{"compound": "BaRhBN", "space_group": "P4/nmm", "method": "r²SCAN", "bulk modulus [GPa]": 102}
{"compound": "Sc2Pt4GaSn", "space_group": "Amm2", "method": "r²SCAN", "bulk modulus [GPa]": 149}
{"compound": "ScMnRu2C", "space_group": "P4/mmm", "method": "r²SCAN", "bulk modulus [GPa]": 206}
{"compound": "Ba2SiO4 (barium orthosilicate)", "space_group": "Pnma", "method": "r²SCAN", "bulk modulus [GPa]": 65}